Q: What does RPBE give for a periodically ordered alloy containing 1 Ag_Cu per 16 Cu lattice sites in Cu (copper) (#225) (neutral Cu15Ag cell of symmetry Im-3m)?
A: The average lattice constant a (per host unit cell) is 3.713 Å.